DFT results

trigonal CaSb<sub>2</sub>O<sub>6</sub>(11-20) with a fcc Au(111) overlayer by r2SCAN+rVV10 with HSE06 band edges (remark: this method failed a lab check: a barrier's change between two metals on one substrate) -> n-SBH 1.94 eV, p-SBH 2.86 eV
4H SiC(10-10) with a cubic FeRh(110) overlayer by r2SCAN+rVV10 with HSE06 band edges (remark: this method failed a lab check: a barrier's change between two metals on one substrate) -> n-SBH 1.83 eV, p-SBH 1.31 eV
SiC(110) (F-43m) with an orthorhombic Cu<sub>3</sub>Sn(021) overlayer by r2SCAN+rVV10 with HSE06 band edges (remark: this method failed a lab check: a barrier's change between two metals on one substrate) -> n-SBH 0.672 eV, p-SBH 1.55 eV
orthorhombic PbZrO<sub>3</sub>(001) with a cubic ScAl<sub>3</sub>(100) overlayer by r2SCAN+rVV10 with HSE06 band edges (remark: this method failed a lab check: a barrier's change between two metals on one substrate) -> n-SBH 0.747 eV, p-SBH 2.79 eV